When the (001) face of monoclinic Ca3IrSn3 (space group C2/m) (14.3 Å film) is calculated with DFT-r2SCAN, the mean distance to the nearest neighbour is 2.936 Å, the distance between the film's outermost nuclei is 12.38 Å and the shortest distance between two atoms is 2.637 Å.

We ran DFT-PBEsol on the (100) face of monoclinic YFeF6 (space group C2/m) (13.1 Å film) and found that its mean distance to the nearest neighbour is 1.944 Å, its distance between the film's outermost nuclei is 13.85 Å and its shortest distance between two atoms is 1.786 Å.

When a two-dimensional crystal of monoclinic As2S2Se (space group P2_1/c) (1 layer) is calculated with HSE06+D3, the mean distance to the nearest neighbour is 2.276 Å, the height between the outermost atoms is 3.474 Å, the lattice constant a is 9.560 Å and the lattice constant b is 11.62 Å.

We ran DFT-PBEsol on the (110) surface of Ba2HoNbO6 (space group Fm-3m) (11.9 Å film) and found that its mean distance to the nearest neighbour is 2.143 Å, its distance between the film's outermost nuclei is 11.24 Å and its shortest distance between two atoms is 1.833 Å.